DFT results

Formula, Symmetry, System, Functional, Remark, Result, experimental value
ordered Sn0.5Si2.5N4, Pm, -, GFN1-xTB (tight binding), -, softest optical mode frequency at q = 0 (negative if unstable) 94.31 cm-1, -
NbPdSi, Pnma, +1% isotropic strain within the (001) plane, HSE06 hybrid DFT, -, computed band gap Eg 0.00 eV, -
hexagonal perovskite BaNiO3, -, +1% isotropic strain within the (0001) plane, HSE06 hybrid DFT, -, computed smallest direct gap 3.237 eV; energy relative to the unstrained structure 1.532 meV/atom; direction-averaged in-plane stress σip (positive for tension) 2.116 GPa, -
C6F4Br2, P21/c, on the lattice of C6F4I2, HSE06+D3(BJ), -, computed band gap Eg 4.42 eV, -
CaCu2VS4, I-42m, under 3 GPa pressure, GGA-PBEsol, -, average DOS within approximately ±0.2 eV of the Fermi level 0.459 states/eV per atom; spin polarization near EF 99.97 %; largest atomic spin magnetic moment 1.005 μ_B, -
W5Al2C3, R-3m, -, SevenNet-0 (machine-learned potential), -, cell volume per atom 12.8 Å³ per atom, -
In3N2P, Cmc2_1, -, HSE12s, -, computed smallest direct gap 1.061 eV, -
WO3, P4/nmm, -, r2SCAN meta-GGA, doubtful, mean nearest-neighbor separation 1.829 Å; lattice parameter c 3.949 Å; shortest W nearest-neighbor distance 1.757 Å, "a = 5.25, c = 3.915 Å (tetragonal, above 700 °C)"
ordered Ta0.5Nb0.5C, P-6m2, -, r2SCAN meta-GGA, -, lattice parameter a 3.104 Å; lattice parameter c 5.356 Å; crystal density 11.07 g/cc; mean nearest-neighbor separation 2.235 Å; shortest Nb nearest-neighbour distance 2.240 Å; distance from Nb to its farthest first-shell neighbor 2.240 Å, -
RbBrCl2, R-3m, +2% isotropic strain within the (0001) plane, GW (G0W0 from PBE), -, computed band gap Eg 5.09 eV, -
VClBr3, Pmn2_1, -, rev-vdW-DF2, -, average DOS within approximately ±0.2 eV of the Fermi level 0.953 states/eV per atom; spin polarization near EF 100 %; largest atomic spin magnetic moment 1.001 μ_B, -
CsKH2I4, I422, -, PET-MAD-S 1.6 (machine-learned potential), -, heat of formation -0.99 eV per atom, -